Simulation summary

| Crystal | Symmetry | System | Functional | Work function Φ [eV] |
|---|---|---|---|---|
| TiPtSi2 | Pmc21 | (010) surface, 4.7 Å film | PBE | 4.76 |